Compound, Space group, System, Theory, Result
C9H6FeO8, P-1, at 0.5 GPa, r2SCAN+D3(BJ), distance from C to its farthest first-shell neighbor 1.344 Å; volume change -4.035 %
C10H12O8, P-1, at 6 GPa, r2SCAN+D3(BJ), distance from C to its farthest first-shell neighbor 1.480 Å; volume change -19.09 %
C20H18, C2, +1.2% biaxial strain in the (001) plane, HSE06+D3, distance from C to its farthest first-shell neighbor 1.506 Å; ε_zz (z normal to the (001) plane) -2.129 %
triclinic C10H18Br2N4S2Sn, P-1, pressurized to 2 GPa, r2SCAN+D3(BJ), distance from C to its farthest first-shell neighbor 1.348 Å; volume change -10.99 %
C4Se6, P21/c, at 4 GPa, rVV10, distance from C to its farthest first-shell neighbor 1.896 Å; volume change -13.78 %
triclinic C6H6N2O2Te, P-1, -, r2SCAN+D3(BJ), distance from C to its farthest first-shell neighbor 1.466 Å
C20H14N4, P-1, -, HSE06+D3, distance from C to its farthest first-shell neighbor 1.435 Å
monoclinic C4H3N3, Pc, pressurized to 3 GPa, r2SCAN+D3(BJ), distance from C to its farthest first-shell neighbor 1.400 Å; volume change -13.78 %
triclinic tetrathiafulvalene (C6H4S4), -, pressurized to 0.5 GPa, r2SCAN+D3(BJ), distance from C to its farthest first-shell neighbor 1.352 Å; volume change -3.762 %
triclinic C3H6N8, P-1, pressurized to 1.5 GPa, r2SCAN+D3(BJ), distance from C to its farthest first-shell neighbor 1.386 Å; volume change -5.688 %
C4H5N3O2, P1, at 4 GPa, HSE06+D3, distance from C to its farthest first-shell neighbor 1.397 Å; volume change -15.60 %
triclinic C34H44, P-1, pressurized to 0.5 GPa, HSE06+D3, distance from C to its farthest first-shell neighbor 1.501 Å; volume change -4.003 %
monoclinic C10H4N4S4, P21/c, pressurized to 2 GPa, HSE06+D3, distance from C to its farthest first-shell neighbor 1.436 Å; volume change -12.10 %
triclinic C8H10N2O6, P1, pressurized to 1.5 GPa, HSE06+D3, distance from C to its farthest first-shell neighbor 1.315 Å; volume change -7.609 %
orthorhombic aluminum tetraoxycarbide (Al4CO4), Cmc21, biaxially strained by +1% in the (001) plane, HSE06, distance from C to its farthest first-shell neighbor 1.963 Å; ε_zz (z normal to the (001) plane) -0.847 %
monoclinic C28H16N2, C2/c, pressurized to 1.5 GPa, HSE06+D3, distance from C to its farthest first-shell neighbor 1.425 Å; volume change -9.776 %